Computed values

Zr2AlN MAX phase, compare: mixture
functional: BEEF-vdW against the same mixture relaxed again
BEEF-vdW decomposition energy ΔEd (compound minus competing-phase mixture): 40 meV/atom

Sb4AsTe7 [P-3m1], compare: mixture
functional: BEEF-vdW against the same mixture relaxed again
BEEF-vdW decomposition energy ΔEd (compound minus competing-phase mixture): 46 meV/atom

HfZr3N4 [R-3m], compare: mixture
functional: BEEF-vdW against the same mixture relaxed again
BEEF-vdW decomposition energy ΔEd (compound minus competing-phase mixture): 19 meV/atom

Zr4CoBi2 [I4/mcm], compare: mixture
functional: BEEF-vdW against the same mixture relaxed again
BEEF-vdW decomposition energy ΔEd (compound minus competing-phase mixture): -23 meV/atom

Zr2RhGe2 [C2/m], compare: mixture
functional: BEEF-vdW against the same mixture relaxed again
BEEF-vdW decomposition energy ΔEd (compound minus competing-phase mixture): 36 meV/atom

MnRhBi3 [Cmmm], compare: mixture
functional: BEEF-vdW against the same mixture relaxed again
BEEF-vdW decomposition energy ΔEd (compound minus competing-phase mixture): 24 meV/atom

HfCuSiAs [P4/nmm], compare: mixture
functional: BEEF-vdW against the same mixture relaxed again
BEEF-vdW decomposition energy ΔEd (compound minus competing-phase mixture): -13 meV/atom

ZrTaN3 [Ibca], compare: mixture
functional: BEEF-vdW against the same mixture relaxed again
BEEF-vdW decomposition energy ΔEd (compound minus competing-phase mixture): -16 meV/atom

Nb5Pd4P4 [I4/m], compare: mixture
functional: BEEF-vdW against the same mixture relaxed again
BEEF-vdW decomposition energy ΔEd (compound minus competing-phase mixture): 23 meV/atom

B2 RuGa, compare: mixture
functional: BEEF-vdW against the same mixture relaxed again
BEEF-vdW decomposition energy ΔEd (compound minus competing-phase mixture): 5 meV/atom

HfTa5C5 [C2/m], compare: mixture
functional: BEEF-vdW against the same mixture relaxed again
BEEF-vdW decomposition energy ΔEd (compound minus competing-phase mixture): 27 meV/atom

TbAuGa2 [Cmcm], compare: mixture
functional: BEEF-vdW against the same mixture
BEEF-vdW decomposition energy ΔEd (compound minus competing-phase mixture): -19 meV/atom